Calculated properties

Compound & Symmetry & System & Method & Remark & Result \\
\hline
Ga2BPAs2 & Imm2 & +3% biaxial strain in the (001) plane & DFT (LDA) & - & energy relative to the unstrained cell 16.04 meV/atom; mean in-plane stress, positive in tension 4.500 GPa \\
Zr2NbSe3Te3 & P3m1 & - & DFT-HSE06 & - & calculated band gap 0.0 eV \\
monoclinic Sb4SeSTe4 & Pm & - & DFT (LDA) & doubtful: the gap is so narrow that the bands may be crossed or inverted & calculated band gap 0.1 eV \\
rhombohedral intermetallic Sc$_4$Pd$_3$In & R$\bar{3}$m, #166 & - & DFT-HSE06 & - & density of states within about 0.2 eV of the Fermi level 0.470 states/eV per atom; shear modulus (Hill average) 39.89 GPa; Young's modulus (Hill average) 106.1 GPa; elastic constant C11 157.9 GPa; elastic constant C12 85.71 GPa; elastic constant C13 70.36 GPa \\
tetragonal magnesium platinum phosphide Mg$_2$Pt$_5$P$_2$ & P4/mmm, #123 & - & DFT-r2SCAN & - & density of states within about 0.2 eV of the Fermi level 0.203 states/eV per atom \\
Bi3NbO7 & C2221 & +0.8% biaxial strain in the (010) plane & DD-RSH-CAM & - & calculated band gap 3.4 eV \\
Ti2ZrSe5Te & P3m1 & - & r2SCAN+rVV10 & - & volume 24 Å³ per atom \\
ilmenite cadmium metastannate & - & +2.4% uniaxial strain along [1-100] & DFT-PBEsol & - & electron effective mass 0.16 electron masses \\
cubic intermetallic Cu$_4$Al & P2$_1$3, #198 & +3% biaxial strain in the (001) plane, other dimensions held & DFT-r2SCAN & - & mean distance to the nearest neighbour 2.490 Å; shortest distance from Al to its first shell of neighbours 2.405 Å; longest distance from Al to its first shell of neighbours 2.726 Å \\
Y2ReRu2 & Immm & - & DFT-PBEsol & - & bulk modulus 152 GPa \\
monoclinic Ge$_2$Sn$_7$C$_3$ & Cm, #8 & - & N12 & - & density of states within about 0.4 eV of the Fermi level 0.310 states/eV per atom \\
Co4CuSe8 & F-43m & -0.5% biaxial strain in the (111) plane & PET-OMat-S (machine-learned potential) & - & energy relative to the unstrained cell 0.186 meV/atom; mean in-plane stress, positive in tension -0.343 GPa \\
cubic intermetallic WAg & Pm$\bar{3}$m, #221 & at 9 GPa & DFT-PBEsol & without LO-TO splitting & highest zone-center phonon 173 cm⁻¹ \\
orthorhombic Al$_4$N$_2$AsSb & Pmm2, #25 & -2% biaxial strain in the (100) plane & DFT-PBEsol & doubtful: the k-mesh, or the interpolation on it, may be too coarse & energy relative to the unstrained cell 8.638 meV/atom; mean in-plane stress, positive in tension -3.256 GPa \\
trigonal intermetallic CoCu$_2$ & P$\bar{3}$m1, #164 & +3% biaxial strain in the (0001) plane & DFT (LDA) & - & magnetic moment 0.5 μB per atom \\
rhombohedral CdCaC$_2$O$_6$ & R$\bar{3}$, #148 & - & DFT-PBEsol & - & formation energy -1.9 eV per atom \\